{"formula": "FeSbO2F2", "sg": "C2/c", "xc": "r2SCAN+U", "calculated density [g/cm3]": 5.17, "decomposition energy ΔEd (compound minus competing phases) [meV per atom]": -3}
{"formula": "CaLu3CO3", "sg": "R3m", "xc": "DFT-r2SCAN", "ratio of the second-largest to the largest principal plasma energy": 1, "solar absorptance αs (flat surface) [%]": 59, "visible light transmission (VLT) at 200 nm film thickness [%]": 3, "Q_LSP (−ε′/ε″) at 555 nm": 0.00, "555 nm reflectivity [%]": 13, "polarised reflectance contrast ΔR at 555 nm [points]": 5}
{"formula": "Mg3CoO4", "sg": "R-3m", "case": "double counting: following, kelvin: 600", "xc": "r2SCAN+DMFT at 600 K, paramagnetic", "gap in the paramagnetic DMFT spectral function [eV]": 5.0, "maximum single-axis long-lived local moment of the paramagnetic phase from DMFT [Bohr magnetons]": 2.88, "max. local √⟨m_z²⟩ (DMFT) [Bohr magnetons]": 2.90}
{"formula": "Ag2ZnO2", "sg": "C2/c, no. 15", "xc": "DFT-r2SCAN", "shear elastic modulus [GPa]": 15, "Young's modulus [GPa]": 43}